First-principles data

At the r²SCAN+rVV10 level, the band of the bend of OH bonded to Si (mixed with the motion of the slab's own bonds; Si-O stretch of OH bonded to Si; the 2nd highest in wavenumber of 3 such; one mode per cell) at the reacting site before the step O-H* + SiMe3(OEt) → O-SiMe2(OEt)* + CH4 on amorphous SiO₂ slab bearing 4.1 OH per square nanometer of surface (cell area 1.5 nm²) (remark: one small patch, and a learned potential made the glass; less sure, as it couples to atoms that were held) shows a share of the named motion in the band of 59 %. According to r²SCAN+rVV10, the band of the in-plane vibration of H bonded to three Mo (mixed with the up-and-down vibration of H bonded to three Mo; the 3rd highest in wavenumber of 3 such; one mode per cell) at the reacting site after the step SiH2* → SiH* + H* (earlier: SiH4 dissociates at its bond to H, then the fragment gives H to the face) on bare Mo(110) (1.1 nm² cell) (remark: the product may have lower forms) has a share of the named motion in the band of 67 %. According to r²SCAN+rVV10, the band of the twist of CH2 bonded to C and Ir (mixed with the rock of CH3 bonded to C; one mode per cell) at the reacting site after the step ZnEt* → Zn* + Et* (earlier: ZnEt2 dissociates at its bond to Et) on clean Ir(111) (cell area 1.0 nm²) (remark: noisy force constants; the product may have lower forms) has a share of the named motion in the band of 50 %. At the r²SCAN+rVV10 level, the band of the bend of NH bonded to three Al (mixed with the Mo-O stretch of O bonded to Mo; the lower in wavenumber of 2 such; one mode per cell) at the reacting site after the step N-H* + MoO2Cl2 → N-MoO2Cl* + HCl on AlN(101̄0) with 1 ML NH₂ atop surface Al and 1 ML H atop surface N (one per site) (cell area 0.9 nm²) (remark: the product may have lower forms) shows a share of the named motion in the band of 70 %. At the r²SCAN+rVV10 level, the band of the rock of CH2 bonded to Al and C (mixed with the Al-C stretch of CH2 bonded to Al and C; the lower in wavenumber of 2 such; one mode per cell) at the reacting site after the step O-H* + AlEt3 → O-AlEt2* + C2H6 on hydroxylated monoclinic HfO₂(1̄11) slab carrying 2.3 bridging and 2.3 terminal OH groups per square nanometer (cell area 1.3 nm²) (remark: the product may have lower forms) shows a share of the named motion in the band of 38 %. At the r²SCAN+rVV10 level, the band of the wag of GeH2 bonded to Ge (mixed with the rock of GeH2 bonded to Ge; the lower in wavenumber of 2 such; one mode per cell) at the reacting site after the step Ge2H6(g) → Ge2H5* + H* (at the two atoms of one dimer (bare Ge and bare Ge)) on bare Si(001) slab with the (2×1) reconstruction (cell area 2.4 nm²) (remark: the product may have lower forms) shows a share of the named motion in the band of 45 %.